Computed values

| Formula | Symmetry | Functional | Ratio of bulk to shear moduli (K/G) | Longitudinal sound velocity [km s⁻¹] | Sound velocity v$_T$ (shear mode) [km s⁻¹] | Average speed of sound [km s⁻¹] | Debye temp. [K] | Amorphous limit of the lattice thermal conductivity [W/m-K] |
|---|---|---|---|---|---|---|---|---|
| CrO$_6$RhSn | P4$_2$nm, No. 102 | r²SCAN+U | 2.21 | 7.52 | 4.00 | 4.47 | 603 | 1.8 |
| C$_{28}$H$_{28}$CuN$_2$O$_8$ | P-1, No. 2 | r²SCAN+rVV10 | 2.36 | 3.21 | 1.67 | 1.87 | 266 | 0.83 |